DFT results

hybrid DFT (HSE06) predicts that a neutral Pt vacancy in YPt2Al3 (space group P-3m1) (54-atom cell, from the pure elements) (remark: doubtful: it includes the strain energy of another functional's geometry) has an energy of formation of 2.85 eV.
r²SCAN+D3(BJ)-ATM predicts that the (110) surface of zircon-type ScVO4 (space group I41/amd) (4.8 Å film) has a VBM depth below vacuum of 8.13 eV.
HISS predicts that the (11-20) surface of NiCuAl3 (space group R3m) (4.2 Å film) (remark: doubtful) has a N(E) within ~0.2 eV of EF of 0.463 states/eV per atom.
r²SCAN+SOC gives rhombohedral Mg2 Se4 Te1 Zn3 (space group R3m, #160) (remark: doubtful: it includes the strain energy of another functional's geometry) an E_f of -0.96 eV atom⁻¹.